{"compound": "Σ59 (7-13)[11-2] symmetric tilt grain boundary in rock-salt MgO", "method": "HSE", "remark": "not checked against measurements", "grain boundary energy [J/m^2]": 2.162}
{"compound": "the Σ11 (113)[1-10] symmetric tilt grain boundary in fcc Rh", "method": "GGA-PBEsol", "remark": "the same calculation in r2SCAN missed its lab check", "grain boundary energy [J/m^2]": 0.570}
{"compound": "Σ35 (513)[11-2] symmetric tilt grain boundary in bcc Mo", "method": "r²SCAN", "remark": "this method missed its lab check", "grain boundary energy [J/m^2]": 2.251, "interfacial excess volume per unit area [Å]": 0.30}
{"compound": "the Σ19 (331)[1-10] symmetric tilt grain boundary in CsCl-type IrAl", "method": "r²SCAN", "remark": "not checked against measurements", "grain boundary energy [J/m^2]": 1.665, "excess volume per unit interface area [Å]": 0.47}
{"compound": "Sigma 57 (871)[-111] symmetrical tilt GB in tungsten with the bcc structure", "method": "RPBE", "remark": "the same calculation in r2SCAN missed its lab check", "grain boundary energy [J/m^2]": 1.844}
{"compound": "Σ77 (8-23)[11-2] symmetric tilt grain boundary in fcc Ir", "method": "GGA-PBEsol", "remark": "the same calculation in r2SCAN missed its lab check", "grain boundary energy [J/m^2]": 1.882}
{"compound": "the Σ83 (119)[1-10] symmetric tilt grain boundary in fcc Ag", "method": "r²SCAN", "remark": "this method missed its lab check; may include another fault beside the boundary; a lower structure may exist", "grain boundary energy [J/m^2]": 0.424, "excess volume per unit interface area [Å]": 0.24}
{"compound": "(11-28)[1-100] STGB in hcp Ru", "method": "r²SCAN", "remark": "this method missed its lab check", "grain boundary energy [J/m^2]": 2.112, "excess volume per unit interface area [Å]": 0.28}
{"compound": "asymmetric 43.1° grain boundary (3 -15 5)/(13 -9 3) (Σ37) in fluorite CoSi2", "method": "RPBE", "remark": "not checked against measurements", "grain boundary energy [J/m^2]": 1}
{"compound": "Σ21 (4-21)[11-2] symmetric tilt grain boundary in bcc Nb", "method": "r²SCAN", "remark": "this method missed its lab check", "grain boundary energy [J/m^2]": 1.206, "excess volume per unit interface area [Å]": 0.17}
{"compound": "Σ21 (4-21)[11-2] symmetric tilt grain boundary in bcc Ta", "method": "RPBE", "remark": "the same calculation in r2SCAN missed its lab check", "grain boundary energy [J/m^2]": 1.367}
{"compound": "the Σ3 (110) twist grain boundary in fcc Cu", "method": "r²SCAN", "remark": "this method missed its lab check; a lower structure may exist", "grain boundary energy [J/m^2]": 0.793, "excess volume per unit interface area [Å]": 0.10}
{"compound": "Σ5 (310)[001] symmetric tilt grain boundary in diamond-cubic Si", "method": "HSE", "remark": "not checked against measurements", "grain boundary energy [J/m^2]": 0.402}
{"compound": "Σ59 (7-13)[11-2] symmetric tilt grain boundary in CsCl-type RhAl", "method": "GGA-PBEsol", "remark": "not checked against measurements", "grain boundary energy [J/m^2]": 1.668}
{"compound": "C11b WSi2 (1 1 10)[1-10] symmetric tilt grain boundary", "method": "RPBE", "remark": "not checked against measurements", "grain boundary energy [J/m^2]": 2.128}
{"compound": "the Σ67 (337)[1-10] symmetric tilt grain boundary in rock-salt HfN", "method": "GGA-PBEsol", "remark": "not checked against measurements; may depend on the cell's size", "grain boundary energy [J/m^2]": 2.478}
{"compound": "the Σ25 (534)[11-2] symmetric tilt grain boundary in CsCl-type NiAl", "method": "RPBE", "remark": "not checked against measurements", "grain boundary energy [J/m^2]": 0.972}
{"compound": "the Σ7 (41-50) twin boundary in WC-type MoP", "method": "GGA-PBEsol", "remark": "not checked against measurements", "grain boundary energy [J/m^2]": 1.160}
{"compound": "(11-22) twin–matrix interface in TaN (structure type WC)", "method": "r²SCAN", "remark": "not checked against measurements", "grain boundary energy [J/m^2]": 2.874, "excess volume per unit interface area [Å]": 0.91}
{"compound": "the (211) twin boundary in monoclinic HfO2", "method": "HSE", "remark": "not checked against measurements; may depend on the cell's size", "grain boundary energy [J/m^2]": 1.634}
{"compound": "asymmetric 60° grain boundary (3 1 -12)/(0 0 1) in D023 Al3Zr", "method": "GGA-PBEsol", "remark": "not checked against measurements", "grain boundary energy [J/m^2]": 1.11}
{"compound": "Σ13 (320)[001] symmetric tilt grain boundary in rock-salt TaC", "method": "r²SCAN", "remark": "not checked against measurements", "grain boundary energy [J/m^2]": 2.138, "excess volume per unit interface area [Å]": 0.53}
{"compound": "Σ21(4-21) STGB (tilt axis [11-2]) in fcc-Al", "method": "RPBE", "remark": "the same calculation in r2SCAN missed its lab check", "grain boundary energy [J/m^2]": 0.456}
{"compound": "the Σ7 (321)[-111] symmetric tilt grain boundary in diamond-cubic C", "method": "GGA-PBEsol", "remark": "not checked against measurements", "grain boundary energy [J/m^2]": 3.986}